Computed values

At the PBE level, Rh2O3 (space group R-3c) (+1.5% biaxial strain in the (10-10) plane) shows an electron band mass of 2.29 m_e.
At the PBE level, ordered Sr0.5Ca0.5O (space group Pnma) shows an electron band mass of 0.58 m_e.